Simulation summary

HSE gives a nearest-neighbor $\mathrm{Be_{Ga}}$–$\mathrm{Li_{i}}$ pair in β-Ga$_{2}$O$_{3}$ (No. 12) (charge +1, spin 1/2, on the Ga site with 4 O at a mean 1.84 Å, about Cs symmetry, nucleus: O with 4 Ga at 1.89 to 2.11 Å, 2.63 Å from the atom with the most spin, mean of 2 alike) an isotropic ¹⁷O HFCC of -7.26 MHz, an anisotropic ¹⁷O hyperfine coupling constant b (A∥ = a + 2b) of -8.11 MHz, an e²qQ/h for ¹⁷O of -2.24 MHz, a nuclear quadrupole coupling asymmetry η of 0.63, a spin-up minus spin-down electron count in the atom's Voronoi cell of 0.043 electrons and a spin-up minus spin-down s occupation in the atom's PAW sphere of 0.001 electrons. HSE gives a $\mathrm{Ta_{Hf}}$ center in ferroelectric orthorhombic HfO$_{2}$ (charge -2, spin 1/2, about C1 symmetry, nucleus: O with 3 Hf at 2.05 to 2.49 Å and 1 Ta at 2.10 Å, 2.1 Å from the atom with the most spin) (remark: this charge is never the stable one; the electron may be partly the host's own) an isotropic ¹⁷O HFCC of 0.23 MHz, an anisotropic ¹⁷O hyperfine coupling constant b (A∥ = a + 2b) of -4.75 MHz, an e²qQ/h for ¹⁷O of -1.33 MHz, a nuclear quadrupole coupling asymmetry η of 0.53, a spin-up minus spin-down electron count in the atom's Voronoi cell of 0.051 electrons and a local p-channel spin population (PAW-sphere projection) of 0.011 electrons. DD-PBE0 on HSE06 geometries predicts that a nearest-neighbor $\mathrm{Ca_{Al}}$–$\mathrm{Cl_{O}}$ pair in α-Al$_{2}$O$_{3}$ (No. 167) (charge +2, spin 1, about C1 symmetry, nucleus: O with 4 Al at 1.87 to 2.24 Å and 1 O at 2.11 Å, with the most spin) has an isotropic ¹⁷O HFCC of -33.2 MHz, an anisotropic ¹⁷O hyperfine coupling constant b (A∥ = a + 2b) of -48.2 MHz, an e²qQ/h for ¹⁷O of -10.1 MHz and a spin-up minus spin-down electron count in the atom's Voronoi cell of 0.588 electrons. PBEsol on HSE06 geometries gives a nearest-neighbor $\mathrm{Mg_{Hf}}$–$\mathrm{W_{Hf}}$ pair in HfO$_{4}$Zr (No. 7) (polar orthorhombic phase, Hf and Zr in alternate (001) planes, charge +1, spin 1/2, about C1 symmetry, nucleus: O with 2 Zr at 2.04 to 2.12 Å and 1 Hf at 2.16 Å, 2.8 Å from the atom with the most spin) an isotropic ¹⁷O HFCC of -3.94 MHz, an anisotropic ¹⁷O hyperfine coupling constant b (A∥ = a + 2b) of -5.65 MHz, an e²qQ/h for ¹⁷O of 1.88 MHz and a spin-up minus spin-down electron count in the atom's Voronoi cell of 0.034 electrons. r2SCAN on HSE06 geometries gives a nearest-neighbor $\mathrm{B_{Si}}$–$\mathrm{S_{O}}$ pair in low quartz (O$_{2}$Si) (charge +2, spin 1/2, about C1 symmetry, nucleus: O with 2 Si at 1.60 to 1.65 Å, 2.97 Å from the atom with the most spin) (remark: in a test radical the isotropic part was over 25% off the all-electron value) an isotropic ¹⁷O HFCC of -10.7 MHz and an anisotropic ¹⁷O hyperfine coupling constant b (A∥ = a + 2b) of -2.40 MHz. r2SCAN on HSE06 geometries predicts that a nearest-neighbor $\mathrm{Sr_{Zr}}$–$\mathrm{Ta_{Zr}}$ pair in m-O$_{2}$Zr (charge 0, spin 1/2, about C1 symmetry, nucleus: O with 2 Zr at 2.04 to 2.10 Å, 1 O at 2.09 Å and 1 Sr at 2.38 Å, with the most spin) (remark: this charge is never the stable one; in a test radical the isotropic part was over 25% off the all-electron value) has an isotropic ¹⁷O HFCC of -82.8 MHz and an anisotropic ¹⁷O hyperfine coupling constant b (A∥ = a + 2b) of -84.2 MHz. PBEsol on HSE06 geometries gives a $\mathrm{Nb_{Mg}}$ center in rock salt MgO (charge +2, spin 1/2, about D4h symmetry, nucleus: O with 1 Nb at 2.09 Å and 5 Mg at 2.15 to 2.17 Å, 2.09 Å from the atom with the most spin, mean of 4 alike) an isotropic ¹⁷O HFCC of 0.72 MHz, an anisotropic ¹⁷O hyperfine coupling constant b (A∥ = a + 2b) of -8.06 MHz, an e²qQ/h for ¹⁷O of 1.25 MHz and a spin-up minus spin-down electron count in the atom's Voronoi cell of 0.062 electrons. r2SCAN on HSE06 geometries predicts that a nearest-neighbor $\mathrm{La_{Hf}}$–$\mathrm{P_{Si}}$ pair in hafnon (HfO$_{4}$Si) (charge -1, spin 1/2, about C1 symmetry, nucleus: O with 1 P at 1.68 Å and 2 Hf at 2.11 to 2.18 Å, 1.68 Å from the atom with the most spin) (remark: this charge is never the stable one; in a test radical the isotropic part was over 25% off the all-electron value) has an isotropic ¹⁷O HFCC of -134 MHz and an anisotropic ¹⁷O hyperfine coupling constant b (A∥ = a + 2b) of -24.7 MHz.